Calculated properties

crystal  space group  case  theory  nearest-neighbour distance d_NN of Pd (neighbour: Al), charge +1 [Å]
ordered Ga₀.₂₅Al₀.₇₅P  No. 215  Pd interstitial, an ordered alloy  HSE06  2.51